* cubic perovskite SnPbO₃: r²SCAN mean electron mass 0.27 electron masses
* InGaTeS5 (space group P1): r²SCAN mean electron mass 0.86 electron masses
* silver copper sulfide (Ag₃CuS₂) (space group I4₁/a, No. 88), +1.6% equibiaxial strain in (001): r2SCAN+D4 mean electron mass 0.44 electron masses
* PtGeS (space group Pca2₁, No. 29): mBJ mean electron mass 0.26 electron masses
* Sn₃Zr₂S₄Se₆ (space group P3m1, No. 156): r2SCAN+D3(BJ) mean electron mass 0.53 electron masses
* AgCuC₄N₆ (space group Amm2, No. 38), +2% equibiaxial strain in (001): PBEsol mean electron mass 0.38 electron masses
* Mg₂GeO₄ (space group Cmc2₁, No. 36): r²SCAN mean electron mass 0.35 electron masses
* Bi₂Hg₃S₂Cl₈ (space group C2/m, No. 12), +1.6% equibiaxial strain in (100): r2SCAN+D3(BJ) (remark: doubtful) mean electron mass 1.32 electron masses
* HgMgSi₂P₄ (space group I-4, No. 82): LDA mean electron mass 0.27 electron masses
* ZrS2O8 (space group C2/m): r²SCAN mean electron mass 2.13 electron masses
* C₉H₆CrO₃ (space group P2₁/m, No. 11), at 3 GPa: HSE06+D3 mean electron mass 2.01 electron masses
* ZnCu₂SiS₂Se₂ (space group Fmm2, No. 42), at 4 GPa: r²SCAN mean electron mass 0.20 electron masses
* Al₃In₅PSb₇ (space group Pmm2, No. 25): r²SCAN mean electron mass 0.06 electron masses
* mercury arsenide (HgAs₂) (space group Pna2₁, No. 33): HSE06 mean electron mass 0.12 electron masses
* lithium lead fluoride (Li₂PbF₆) (space group P321, No. 150): r²SCAN mean electron mass 0.96 electron masses
* C₂N₂Te₂ (space group P2₁2₁2₁, No. 19): r2SCAN+D3(BJ) mean electron mass 1.78 electron masses
* perovskite LuLaO₃, (100) in-plane biaxial strain of -3.6%, no out-of-plane cell relaxation: PBEsol mean electron mass 1.60 electron masses
* CsBiSSe (space group R3m), -1.6% biaxial strain in the (0001) plane: r2SCAN+SOC mean electron mass 0.25 electron masses
* Rb2MgCdF6 (space group Fm-3m), -2% biaxial strain in the (001) plane: HLE16 mean electron mass 0.80 electron masses
* NaLiCoS2 (space group Cm): r²SCAN (remark: doubtful) mean electron mass 2.72 electron masses
* beryllium zinc sulfide (BeZn₃S₄) (space group P-43m, No. 215): GLLB-SC mean electron mass 0.25 electron masses
* calcium magnesium phosphide (CaMg₂P₂) (space group I4/mmm, No. 139): TASK mean electron mass 0.29 electron masses
* 15R-SiC, uniaxial strain ∥ [1-100]: +0.8%: LDA mean electron mass 0.35 electron masses [lab value: unstrained SiC (15R, R3m): electron mass 1 m_e]
* Al₃In₂AsP₄ (space group R3m, No. 160), +0.8% equibiaxial strain in (0001): PBEsol mean electron mass 0.36 electron masses
* thallium magnesium bismuth iodide (TlMgBiI₆) (space group P312, No. 149): PBEsol mean electron mass 0.56 electron masses
* chalcopyrite-type ZnSiP₂: PBEsol mean electron mass 0.34 electron masses [lab value: electron mass 0.11 m_e (300 K, Hall effect)]
* Cu₂ScLuO₂Se₂ (space group P4mm, No. 99): r²SCAN mean electron mass 1.61 electron masses
* C₂H₆Hg₂O₆S₂ (space group C2/c, No. 15), at 4.5 GPa: HSEsol+SOC mean electron mass 0.67 electron masses
* yttrium lutetium tantalum oxide (YLu₂TaO₇) (space group Cmcm, No. 63), +0.75% equibiaxial strain in (001): PBEsol mean electron mass 1.08 electron masses
* Mg₂BaP₂O₈ (space group P-3, No. 147): r²SCAN mean electron mass 0.53 electron masses
* lead magnesium sulfide (PbMgS₂) (space group P3m1, No. 156), at 8 GPa: r²SCAN mean electron mass 0.51 electron masses
* copper cadmium gallium sulfide (CuCd₂GaS₄) (space group I-42m, No. 121), uniaxial strain ∥ [001]: -1%: GLLB-SC mean electron mass 0.17 electron masses